When CuSbSe in Pnma is calculated with PBEsol (remark: without LO-TO splitting), the maximum zone-center phonon frequency (no LO-TO splitting) is 217 cm⁻¹.

We ran HISS on the Au-Zn compound AuZn$_{3}$ in No. 221 (in the AuNi$_{3}$ lattice) and found that its wavenumber of the lowest-lying optical phonon at the Brillouin zone centre (negative if imaginary) is 135.0 cm⁻¹.

When lanthanum nickel phosphide (LaNi$_{2}$P$_{2}$) in No. 139 is calculated with BEEF-vdW, the formation enthalpy is -0.98 eV per atom.

We ran HSE06 on Mg1 Mo1 O6 Ra1 Sr1 in No. 216 and found that its Poisson's ratio from the Hill-averaged bulk and shear moduli is 0.257, its polycrystalline longitudinal sound velocity is 5.931 km s⁻¹, its isotropic aggregate V$_{S}$ is 3.391 km s⁻¹ and its Debye temperature from elastic constants is 476.4 K.

We ran r²SCAN on the Ni-Co compound NiCo$_{5}$ in No. 10 (remark: without LO-TO splitting) and found that its maximum zone-center phonon frequency (no LO-TO splitting) is 280 cm⁻¹.

In experiments on CoO (rock salt, Fm-3m), the ordered moment is 3.8 μB (for Co). When CoO (cobaltous oxide) in No. 36 is calculated with LDA, the electronic density of states near the Fermi level (within about 0.4 eV) is 0.965 states/eV per atom and the largest local magnetic moment (spin contribution) is 2.043 μ_B.

We ran r²SCAN on the Zr-Ti-Cu-Ga compound ZrTi$_{2}$CuGa$_{2}$ in No. 139 and found that its formation enthalpy is -0.38 eV per atom.

We ran PBEsol on niobium nickel silicide (NbNiSi) in No. 74 and found that its volume is 12.9 Å3/atom.

We ran vdW-DF3-opt2 on the Al-Mo compound AlMo$_{5}$ in No. 65 and found that its volume is 15.4 Å3/atom.

We ran PBEsol on Ni2CuAl4 in I4/mmm (remark: without LO-TO splitting) and found that its maximum zone-center phonon frequency (no LO-TO splitting) is 389 cm⁻¹.

When Cs2 F2 H4 K3 Na1 in No. 5 is calculated with r²SCAN+D4, the formation enthalpy is -1.12 eV per atom.

When aluminum niobium boride (AlNb$_{2}$B$_{6}$) in No. 191 is calculated with PBEsol, the resistivity ρ at 300 K is 14.5 μΩ cm.

When cobalt silicide (Co$_{3}$Si) in No. 194 (+1.2% axial strain in the [0001] direction) is calculated with HSE06 (remark: without LO-TO splitting), the maximum zone-center phonon frequency (no LO-TO splitting) is 367 cm⁻¹.

When NaSbS$_{2}$ (sodium metathioantimonite) in No. 160 is calculated with PET-OMAD-S (machine-learned potential), the formation enthalpy is -0.65 eV per atom.

When the Y-Zr-Fe-Al compound YZrFeAl$_{3}$ in No. 160 is calculated with AM05, the volume is 17.5 Å3/atom.

We ran r²SCAN+SOC on NaKAuAs in Ama2 and found that its volume is 26.3 Å3/atom.